First-principles data

formula, space group, case, theory, remark, result
HfAg, P4/nmm, -, PBEsol + Boltzmann transport with electron-phonon scattering, the same calculation in r2SCAN missed its lab check on Hall coefficients for a constant mean free path, "weak-field ordinary Hall coefficient at 295 K with the magnetic field along the a axis 1.83 ×10⁻¹⁰ m³/C; low-field ordinary Hall coeff. (295 K, B ∥ c, n-type negative) 0.395 ×10⁻¹⁰ m³/C; orientationally averaged weak-field ordinary Hall coefficient at 295 K 1.35 ×10⁻¹⁰ m³/C; phonon-limited Hall mobility at 295 K from direction-averaged transport coefficients 9.5 cm²/(V s)"
a free-standing (100) film of 6 cation layers cut from polar orthorhombic (Pca21) Hf0.5Zr0.5O2, -, "polar axis c, Hf and Zr in alternate planes, at +1.5% biaxial strain, bare", r2SCAN+rVV10, not checked against measurements; it may have no barrier to the lower form; only metastable, "γ_surf (mean of both faces, relative to the equally strained crystal) 1.85 J/m^2; E_rel (ref. bulk m-phase, P21/c, at zero strain) 565.6 meV per cation; excess energy over the most stable geometry identified for the same slab 42 meV per cation; vacuum level offset ΔE_vac (positive polar face minus negative polar face) -0.17 eV"
α-quartz SiO2(0001) with 9.7 geminal OH groups per nm², -, "etch step (*O)2Si(OH)2 + HF(g) → (*O)SiF(OH)2 + *OH (HF breaking the Si-O back bond), A = 1.44 nm² per surface cell", HSE06-D3(BJ)//r2SCAN+rVV10, r2SCAN+rVV10 missed its lab check on barriers, energy barrier from the adsorbed state 1.71 eV; TS energy relative to separated reactants 1.16 eV; backward reaction barrier 1.04 eV
"N on the O sublattice at the 180° domain boundary on (100) in polar orthorhombic HfO2 (Pca2_1, No. 29)", -, "with the tetragonal pattern reversed and the polar layers in register, charge -1, defect at (0.25, 0.25, 0.25) of the non-polar parent's cell, 4-fold O site, one defect per 51 Å² of wall, wall moving with oxygen crossing the cation plane", LDA on r2SCAN+rVV10 geometries, "not checked against measurements; uncorrected for its images' field, which can attract the wall", "activation energy of the single wall step that crosses the defect, taken in the easier direction 0.071 eV; Ea for the wall step through the defect, harder direction 0.211 eV; largest overall uphill energy for the domain wall to get past the defect, easier of the two directions 0.269 eV; overall energy barrier for the domain wall to pass the defect, harder direction 0.271 eV"